DFT results

According to r2SCAN+rVV10, monoclinic UB2O6 [No. 15] has an electron effective mass m* of 29.00 m0.
At the r2SCAN+rVV10 level, monoclinic CdPdH2F8 [No. 12] shows an electron effective mass m* of 4.20 m0.
According to r2SCAN+U, monoclinic Sr5Fe4MoO15 [No. 12] has an electron effective mass m* of 0.79 m0.
At the r2SCAN+rVV10 level, triclinic C12H11IN2O [No. 2] shows an electron effective mass m* of 8.00 m0.